formula  symmetry  case  theory  remark  result
bilayer of GaSe-type Ga2SSe (S-Ga-Ga-Se from the bottom) on HfS2 sliding from AbC AccA to AbC BaaB stacking  -  sites lettered from the bottom, anions in capitals, strained to a common lattice  r²SCAN+rVV10  not checked against measurements; the shear stress is rough  peak interlayer shear stress (out of AbC AccA stacking) 327 MPa
a-Ga-Zn-O (cation ratio Ga:Zn = 5:1)  -  O atom (neighbours Ga at 1.86 Å (which has 4 O), Ga at 1.90 Å (5 O), Ga at 2.13 Å (5 O), Zn at 2.15 Å (3 O); 3.45 Å from the defect) at an O vacancy (charge 0; the missing O was bonded to 2 Ga and 1 Zn; nearest metals Zn at 1.6 Å, Ga at 1.7 Å, Ga at 1.7 Å, Ga at 3.2 Å and Ga at 3.7 Å)  r2SCAN  not checked against measurements; a learned potential made the glass; with the core hole its sign may differ  initial-state O 1s binding-energy shift (relative to its element's mean in the defect-free film) -0.08 eV; initial-state O 1s binding-energy shift (relative to the same atom without the defect) 0.26 eV
(001)-oriented monoclinic HfO2 after surface hydroxylation (7.6 × 10¹⁴ OH/cm² in bridging sites)  -  Al atom (in AlCl2; bonded to 2 Cl, and to 3 O of the surface) of the adsorbed product of the step O-H* + AlCl3 → O-AlCl2* + HCl, coverage 0.95 per nm²  r²SCAN ΔSCF on r²SCAN+rVV10 geometries  its lab check passed, but had no case like this; its calibration, in a metal, may not carry over; the product may have lower forms  core-level Al 2p3/2 binding energy (from the vacuum level of the adsorbate-free surface, calibrated to one measured line) 79.33 eV
the reaction AlH(CH3)2* → AlH(CH3)* + CH3* on Al/Ni-terminated NiAl(110) precovered with 3.7 (Cp) per nm²  -  1.64 nm² cell  r²SCAN+rVV10//rev-vdW-DF2  this method puts whole depositions too far uphill; the layer rearranges into a higher form than its reference, and a lower one may exist  reaction energy (each species adsorbed separately) 0.30 eV
adsorbate-free CoO(100)  -  reaction Co* + CH3COOH(g) → Co(CH3COO)* + H* (on O) at a top Co atom (originally bonded to 5 O), 1.42 nm² cell  HSE06-D3(BJ)//r²SCAN+rVV10  not checked against measurements  reaction energy of the ligand's uptake -1.46 eV
In2O3 (amorphous)  -  O atom (bonded to 4 In; 3.00 Å from the defect) at an O vacancy holding two H (charge +2; as one H on metal and a hydroxyl; the missing O was bonded to 4 In; nearest metals In at 2.1 Å, In at 2.1 Å, In at 2.4 Å, In at 2.6 Å and In at 3.5 Å)  r2SCAN  not checked against measurements; a learned potential made the glass; without the cell's charged background, about 0.2 eV higher per unit of positive charge; with the core hole its sign may differ  initial-state O 1s binding-energy shift (relative to its element's mean in the defect-free film) 0.81 eV; initial-state O 1s binding-energy shift (relative to the same atom without the defect) 0.18 eV
CO* → C* + O* reaction on silicon-terminated NbSi2(10-12) precovered with 13.7 silicon atoms per nm²  -  1.53 nm² cell  optB88-vdW//rev-vdW-DF2  the same calculation in rev-vdW-DF2 missed its lab check on clean surfaces' barriers; the layer has a lower arrangement that the search missed; the surface itself rearranges  reverse activation barrier from the separately adsorbed products 2.08 eV; energy of the transition state relative to the gas-phase reactant -0.39 eV; energy of the transition state less that on the clean surface, both relative to the gas -0.04 eV
cubic RuTi  Pm-3m  vacancy-mediated migration of Ag, on Ru's site, paired with a vacancy of Ru, rich limits set by the pure elements or spontaneous vacancies, ignoring other compounds  PBEsol on r²SCAN geometries  the same calculation in r2SCAN missed its lab check; an upper bound; diffusion in real samples may be far faster  activation energy of diffusion with equilibrium vacancies (Ru-rich) 6.53 eV; activation energy of diffusion with equilibrium vacancies (Ti-rich) 5.02 eV
hydrogen interstitial defect in a-In-Si-O, In/Si = 5/1  -  155-atom sample no. 3, Fermi level at the conduction band minimum, against ½H2  DD-PBE0  a learned potential made the glass; the activation energy is too high, to judge by measurements on In-Ga-Zn oxides  lowest formation energy plus long-range migration barrier (charge +1) 0.54 eV
wurtzite AlN  P6_3mc  Zn on the Al site complexed with Hf on the Al site, charge 0, atom: Zn with 4 N at 2.01 to 2.06 Å, part of the defect  HSE06 ΔSCF on r²SCAN geometries  such values missed their lab check, which had only other elements  core-level Zn 2p binding-energy shift (relative to Zn on Al's site at charge -1) 0.63 eV
wurtzite ZnO  -  S on the O site complexed with Na on the Zn site, charge +1, C1 symmetry, local vibrational mode: the 3rd highest of 3 found about its light atoms, an asymmetric Zn-S-Na stretch, in a phonon gap  HSE06 at r²SCAN's lattice  its lab check passed, but had no case like this  harmonic wavenumber 302 cm-1
gaseous Al(C2H5)(OH)2  -  -  ωB97X-D3(BJ)  -  dipole moment 1.42 D